DFT results

- AsNbNi (P-62m, No. 189): r2SCAN C33 237.8 GPa, C44 88.26 GPa, Voigt-Reuss-Hill Poisson ratio ν_VRH 0.344, longitudinal sound velocity vl (polycrystalline) 5.719 km s⁻¹, isotropic aggregate VS 2.792 km s⁻¹, Debye temperature from elastic constants 385.8 K
- Au4W (I4/m, No. 87): HSE06 C33 214.9 GPa, C44 34.03 GPa, Voigt-Reuss-Hill Poisson ratio ν_VRH 0.411, longitudinal sound velocity vl (polycrystalline) 3.520 km s⁻¹, isotropic aggregate VS 1.369 km s⁻¹, Debye temperature from elastic constants 180.0 K
- Cu3NiZr12 (I4/mmm, No. 139): PBEsol C33 147.0 GPa, C44 61.02 GPa, Voigt-Reuss-Hill Poisson ratio ν_VRH 0.328, longitudinal sound velocity vl (polycrystalline) 4.906 km s⁻¹, isotropic aggregate VS 2.482 km s⁻¹, Debye temperature from elastic constants 308.4 K
- LaBi (P4/mmm): N12 C33 91.35 GPa, C44 5.55 GPa, Voigt-Reuss-Hill Poisson ratio ν_VRH 0.350
- CdCl6CsGa (P312, No. 149): PBEsol C33 21.20 GPa, C44 6.65 GPa, Voigt-Reuss-Hill Poisson ratio ν_VRH 0.340, longitudinal sound velocity vl (polycrystalline) 2.958 km s⁻¹, isotropic aggregate VS 1.456 km s⁻¹, Debye temperature from elastic constants 154.6 K
- Cu5Ir (P4/mmm, No. 123): PBEsol C33 209.9 GPa, C44 111.5 GPa, Voigt-Reuss-Hill Poisson ratio ν_VRH 0.346, longitudinal sound velocity vl (polycrystalline) 4.890 km s⁻¹, isotropic aggregate VS 2.370 km s⁻¹, Debye temperature from elastic constants 347.4 K
- Na4O5W (I4, No. 79): HSE06 C33 40.42 GPa, C44 40.82 GPa, Voigt-Reuss-Hill Poisson ratio ν_VRH 0.252, longitudinal sound velocity vl (polycrystalline) 4.114 km s⁻¹, isotropic aggregate VS 2.370 km s⁻¹, Debye temperature from elastic constants 335.2 K
- LaYCu2Si2 (P-3m1): PBEsol C33 111.9 GPa, C44 64.48 GPa, Voigt-Reuss-Hill Poisson ratio ν_VRH 0.249, longitudinal sound velocity vl (polycrystalline) 5.439 km s⁻¹, isotropic aggregate VS 3.144 km s⁻¹, Debye temperature from elastic constants 387.6 K
- Au5NiSb (P4/mmm, No. 123): HSE06 C33 141.3 GPa, C44 35.26 GPa, Voigt-Reuss-Hill Poisson ratio ν_VRH 0.396, longitudinal sound velocity vl (polycrystalline) 3.186 km s⁻¹
- Br2La2Si (R-3m, No. 166): rVV10 C33 32.81 GPa, C44 11.41 GPa, Voigt-Reuss-Hill Poisson ratio ν_VRH 0.273
- MgZrPd2 (P63/mmc): optPBE-vdW C33 193.0 GPa, C44 29.29 GPa, Voigt-Reuss-Hill Poisson ratio ν_VRH 0.359, longitudinal sound velocity vl (polycrystalline) 4.739 km s⁻¹, isotropic aggregate VS 2.223 km s⁻¹, Debye temperature from elastic constants 282.7 K
- Al2S3 (I41md, No. 109), on the lattice of Al2Se3: HSE06 C33 45.72 GPa, C44 19.62 GPa, Voigt-Reuss-Hill Poisson ratio ν_VRH 0.144, longitudinal sound velocity vl (polycrystalline) 5.211 km s⁻¹, isotropic aggregate VS 3.361 km s⁻¹, Debye temperature from elastic constants 362.3 K